DFT results

ordered Hg0.5Cd0.5Se0.75Te0.25 (Pm, #6) (+0.75% isotropic strain within the (100) plane) was studied in PET-OMAD-S+D3(BJ) (machine-learned potential) (remark: without LO-TO splitting), where its ω_max(Γ) equals 196 1/cm.